Q: What does r2SCAN+rVV10 give for the neutral V_Fe defect in CaClFeO2 in C2/m, #12 (30-atom simulation cell) (remark: not the ground state)?
A: The cell spin magnetic moment is 22 μ_B and the largest local spin magnetic moment μ_spin is 3.710 μ_B.

Task: estimate the PBEsol result for the Mn_Nb defect in NbW3 in P4_2/mmc, #131 (sublattice concentration 1/8).
Answer: substitution energy E_sub 0.3 eV

Q: What does HSE06 give for a (001) slab of O4RuY in P2_1/c, #14 (thickness t = 3.6 Å)?
A: The D(E) averaged from about 0.2 eV below to about 0.2 eV above EF is 0.309 states/eV per atom.

Q: What does r2SCAN+D3(BJ) give for the neutral Pb_i defect in BrIPb in R-3m, #166 (24-atom simulation cell)?
A: The largest host-atom relaxation distance is 0.726 Å.

Q: What does HSE12s+SOC give for a (100) slab of AlPd2ScSr in I-4m2, #119 (thickness t = 4.3 Å)?
A: The E_vac − EF is 2.9 eV.

Task: estimate the r2SCAN+SOC result for Al2Ga2Pd3Sr2Zn in I2_12_12_1, #24.
Answer: D(E) averaged from about 0.4 eV below to about 0.4 eV above EF 0.500 states/eV per atom

Task: estimate the r2SCAN result for Cr substituting for Sn in rock-salt SnTe in Fm-3m (1 in 16).
Answer: cell spin magnetic moment 4 μ_B and largest local spin magnetic moment μ_spin 4.083 μ_B

Task: estimate the PBEsol result for the Pd_Ir defect in Al2IrV in Fm-3m, #225 (sublattice concentration 1/8).
Answer: substitution energy E_sub 0.3 eV

Task: estimate the PET-OMAD-S (machine-learned potential) result for AsLa2Te in Pmmn, #59.
Answer: bulk elastic modulus 63 GPa

Q: What does rev-vdW-DF2 give for a (10-10) slab of Hf5MoN6 in P-62m, #189 (thickness t = 4.6 Å) (remark: doubtful: it includes the strain energy of another functional's geometry)?
A: The specific surface energy is 2.9 J/m^2.

Task: estimate the r2SCAN result for the Ga_Zn defect in Al2Au4LaZn in R-3m, #166 (sublattice concentration 1/4).
Answer: substitution energy E_sub 0.4 eV

Q: What does SCAN+rVV10 give for a (110) slab of Br6Cs2Tc in Fm-3m, #225 (thickness t = 14.8 Å) (remark: doubtful: it includes the strain energy of another functional's geometry)?
A: The specific surface energy is 0.2 J/m^2.